DFT results

Calculations on the (001) surface of ZrTiO4 (I41/a) (5.2 Å film) with PBEsol yield a surface energy per unit area of 1.02 J/m2.